With optB88-vdW//rev-vdW-DF2, we obtain for the reaction SiBr3I* → SiBr3* + I* on Si-terminated hexagonal MoSi2(10-11) (remark: not checked against measurements; the surface itself rearranges) a ΔE_rxn (species adsorbed separately) of -1.15 eV. Calculations on the reaction Si-Si + HF → Si-F + H-Si of one molecule with one Si-Si bond in Si44O66 model of amorphous SiOₓ with x = 1.5 (at one 2.34 Å bond picked as typical, with the attacked Si bonded to 2 O and 2 Si, and the leaving Si to 4 Si at angles of 96°, 97° and 104° to the bond) with rev-vdW-DF2 on r²SCAN+rVV10 geometries (remark: the same calculation in r2SCAN+rVV10 missed its lab check on reaction energies; the glass is a bond-switching model) yield a reaction energy relative to the gas-phase molecule and the pristine glass (negative = exothermic) of -0.60 eV. With rev-vdW-DF2, we obtain for CH3C(C)OH* → CH3C(C)O* + H* on Ru(0001) (remark: not checked against measurements) a ΔE_rxn (species adsorbed separately) of -0.20 eV. Calculations on the etch step (*Ge)2(*SiH)SiH + H(g) → (*Ge)(*SiH)SiH2 + *Ge• (H• breaking the Si-Ge back bond, from the Si side; Ge in place of two of the site's Si neighbours) on silicon (100)-(2×1) with a single hydrogen on each dimer atom (surface area of 1.18 nm² per cell) with HSE06-D3(BJ)//r²SCAN+rVV10 with a ωB97M-V cluster correction (remark: not checked against measurements) yield an energy change from the separated reactants to the product of -1.18 eV. Calculations on the reaction N-H* + RuCpEt(CO)2 → N-Ru(C5H5)(CO)2* + C2H6 (RuCpEt(CO)2 = dicarbonyl(cyclopentadienyl)(ethyl)ruthenium) on AlN(0001), with NH2 on three in four of the top Al atoms and NH3 on the rest (1.00 nm² cell) with rev-vdW-DF2//r²SCAN+rVV10 (remark: not checked against measurements; the polar slab has an unscreened field) yield a ΔE, separated reactants → adsorbed products of 0.24 eV, a reaction energy between isolated reactants and isolated products of 0.54 eV and a desorption energy of the gaseous by-product of 0.30 eV. Calculations on the reaction [C5H14NSi]* + Hf(MeCp)2Me(OMe) → Me* + [C5H14NSi]Hf(MeCp)2(OMe)* (Hf(MeCp)2Me(OMe) = methoxo(methyl)bis(methylcyclopentadienyl)hafnium) at a full inhibitor layer of (dimethylamino)trimethylsilane (bound by SiMe3(NMe2) → SiC5H14N* + ½ H2; 2.0 per nm²) on clean W(110) surface (A = 1.48 nm² per cell) with rev-vdW-DF2//r²SCAN+rVV10 (remark: not checked against measurements; other bonds change too) yield a ΔE, separated reactants → adsorbed products of 0.11 eV. With RPBE//rev-vdW-DF2, we obtain for the loss of chlorine from SiClN(C(CH3)(NCH3))(CH3)* to form SiN(C(CH3)(NCH3))(CH3)* and Cl* on the Si-terminated (111) facet of NiSi2 (remark: not checked against measurements) a ΔE_rxn (species adsorbed separately) of -0.32 eV. With RPBE//rev-vdW-DF2, we obtain for CH3C(CH)OH* → CH3C(C)OH* + H* on Rh(211) (remark: not checked against measurements) a ΔE_rxn (species adsorbed separately) of 0.03 eV.